DFT results

1. tetragonal VBO₄ in I4̄, carriers: holes: a thermal average over PBEsol's bands (fitted to HSE06's, with spin-orbit coupling) m*h,cond (HSE06 bands) 3.433 m_e
2. trigonal Bi₂TeSe₂ in P3̄m1, carriers: holes: a thermal average over PBEsol's bands (fitted to HSE06's, with spin-orbit coupling) m*h,cond (HSE06 bands) 0.902 m_e
3. hexagonal MoSeS in P6₃mc, carriers: holes: a thermal average over PBEsol's bands (fitted to HSE06's, with spin-orbit coupling) m*h,cond (HSE06 bands) 0.696 m_e
4. 1T-HfSe₂ in P3̄m1, carriers: holes: a thermal average over PBEsol's bands (fitted to HSE06's, with spin-orbit coupling) m*h,cond (HSE06 bands) 0.362 m_e